First-principles data

| Compound | Case | Theory | Remark | Smallest bonded Ti–Ti distance [Å] | Length of the longest titanium–titanium bond [Å] | min. Ti-O bond length (O in adsorbate) [Å] | Maximum Ti–O bond distance to the adsorbate [Å] | min. Ti-C bond length (C in adsorbate) [Å] | Maximum Ti–C bond distance to the adsorbate [Å] |
|---|---|---|---|---|---|---|---|---|---|
| bare Ti(0001) | surface Ti atom (bonded to 9 Ti, and to 2 O and 3 C of the adsorbate; level with the adsorbate-free surface's top heavy atom) beside reacted Mo(CO)6 (split into C4MoO4 (on Ti), C (on Ti), O (on Ti) and CO (on Ti)), coverage 0.84 per nm² | r2SCAN+rVV10 | other products may be lower | 2.79 | 3.04 | 2.12 | 2.13 | 2.13 | 2.19 |